First-principles data

Pd1 V2 (P4/nmm, tetragonal) / r2SCAN meta-GGA / unit cell dimension a: 2.971 Å / length of lattice vector c: 9.384 Å / density ρ: 8.353 g/cc / mean distance to the closest neighbouring atom: 2.569 Å / smallest interatomic separation: 2.553 Å
zincblende CdTe, Pb atom occupying a Cd lattice site (Pb_{Cd}), substitution level 1/16 / WC (remark: doubtful: it includes the strain energy of another functional's geometry) / energy of substitution: 0.78 eV
Cd1 Hg4 S1 Se4 (F222, orthorhombic), Zn atom occupying a Hg lattice site (Zn_{Hg}) (next to 4 Se), substitution level 1/12 / r2SCAN meta-GGA / unit cell dimension a: 6.091 Å / b-axis length: 6.093 Å / length of lattice vector c: 30.38 Å / average distance from the dopant site to its 4 nearest neighbors: 2.469 Å / volumetric strain based on volume per atom: -1.740 %
Al1 In2 P3 (C222_1, orthorhombic), neutral vacancy on the P sublattice (V_{P}) (next to 2 Al and 2 In), 24-atom host supercell, chemical potentials taken from the elemental phases / r2SCAN meta-GGA / defect formation enthalpy ΔH_f: 3.51 eV
N2 Sc1 Y1 (Pmmm, orthorhombic) / HSE06 hybrid DFT (remark: doubtful) / electron effective mass m*: 0.24 m0
Ag1 Mg2 Y1 (Cmcm, orthorhombic), Sc atom occupying an Y lattice site (Sc_{Y}), substitution level 1/8 / DFT (PBEsol) / near-Fermi-level density of states (DOS, window half-width ≈ 0.4 eV): 0.654 states/eV per atom
Ba1 Cu2 Sb2 Se6 (P-1, triclinic), (010) face, 20.4 Å thin film / HSE06 hybrid DFT / calculated energy gap: 1.25 eV
Fe3 Hf2 Mo1 (R-3m, rhombohedral), neutral Hf antisite on the Fe site (Hf_{Fe}), periodic cell with 24 atoms / r2SCAN meta-GGA (remark: not the ground state) / mean radial shift ⟨Δr⟩ of the defect's first neighbours (negative if inward): 0.071 Å / maximum host-atom displacement: 0.093 Å
NiSeO3 (Pnma), neutral Se vacancy, 40-atom cell / HSE06 hybrid DFT (remark: not the ground state) / mean radial shift ⟨Δr⟩ of the defect's first neighbours (negative if inward): 0.062 Å / maximum host-atom displacement: 0.317 Å
Bi1 Ge1 Sc1 Te2 Y3 (Pm, monoclinic) / DFT (PBEsol) / longitudinal wave velocity of the polycrystalline aggregate: 4.233 km s⁻¹ / polycrystalline transverse sound velocity: 2.437 km s⁻¹ / θ_D from the mean sound velocity: 268.4 K
Lu1 Pb2 (I4/mmm, tetragonal), (100) face, 5.8 Å thin film / HSE06 hybrid DFT (remark: doubtful: it includes the strain energy of another functional's geometry) / surface energy: 0.72 J/m^2
WMoS2Te2, Se substituting for S (next to 1 Mo and 2 W) in a sheet, 1 in 12 / r2SCAN meta-GGA / unit cell dimension a: 3.372 Å / b-axis length: 5.843 Å / distance between the outermost atomic planes: 3.541 Å / average distance from the dopant site to its 3 nearest neighbors: 2.568 Å / relative variation of the area per atom: 0.345 %
Cd1 Mg1 O4 Zn2 (I-42m, tetragonal), neutral vacancy on the Cd sublattice (V_{Cd}), periodic cell with 32 atoms / LAK / total spin magnetic moment of the cell: 2 μ_B / maximum spin magnetic moment on a single atom: 0.423 μ_B
ordered Ta0.5Nb0.5N (P3m1, trigonal) / DFT-LDA (remark: doubtful: it includes the strain energy of another functional's geometry) / formation energy per atom: -1.52 eV atom⁻¹
Pd2 Pt7 (P-31m, trigonal), (0001) face, 13.5 Å thin film / HSE06 hybrid DFT (remark: doubtful: it includes the strain energy of another functional's geometry) / surface energy: 1.54 J/m^2
Sb1 Sc1 Te1 (Pnma, orthorhombic), (001) face, 14.5 Å thin film / HSE06 hybrid DFT / calculated energy gap: 0.59 eV
Cl1 Mn1 S2 Sb1 (Pnma, orthorhombic), (010) face, 3.8 Å thin film / sX-LDA (remark: not the ground state) / E_vac − E_VBM: 6.82 eV
Mn1 Ni1 Sn1 (F-43m, cubic), (110) face, 10.2 Å thin film / DFT-LDA / near-Fermi-level density of states (DOS, window half-width ≈ 0.2 eV): 0.548 states/eV per atom / maximum spin magnetic moment on a single atom: 4.256 μ_B
AgMnBr3 (C2/m), neutral Mn-on-Ag antisite, 30-atom cell, from the pure elements / DFT (PBEsol) / defect formation enthalpy ΔH_f: 0.96 eV
Cu1 La1 Se3 Sr1 (P2_1/m, monoclinic) / DFT (PBEsol) / K_0: 49 GPa
Cu1 In5 Ni6 (P-6m2, hexagonal), Ga atom occupying an In lattice site (Ga_{In}) (site 2 of 4), substitution level 1/15 / r2SCAN+rVV10 / energy of substitution: -0.35 eV
V3Mo (Cmcm), (010) surface, 16.8 Å film / DFT (PBEsol) / near-Fermi-level density of states (DOS, window half-width ≈ 0.2 eV): 1.345 states/eV per atom
Al7 Co1 Cu2 Rh1 (C2, monoclinic) / r2SCAN meta-GGA / atomic volume: 13.7 Å^3/atom
B2 TiRu (Pm-3m) / PBEsol+DMFT / largest persistent d-electron local moment in the paramagnet: 0.062 μ_B / largest instantaneous d-shell magnetic moment: 1.557 μ_B